DFT results

hydroxylated (-111) face of monoclinic-phase ZrO2 bearing 4.5 bridging OH groups per square nanometer, surface Zr atom (bonded to 6 O, and to Cl of the adsorbate; 1.6 Å below the adsorbate-free surface's top heavy atom; one of 2 alike) beside the adsorbed product of the step O-H* + SiCl4 → O-SiCl3* + HCl, coverage 0.75 per nm²
functional: r²SCAN on r²SCAN+rVV10 geometries
remark: the product may have lower forms
ground-state Bader charge of Zr: 2.63 e
Bader charge on Zr in the core-hole state, including the charge of the hole: 2.68 e
peak-to-peak variation of the initial-state zirconium 3d5/2 shift among like atoms: 0.34 eV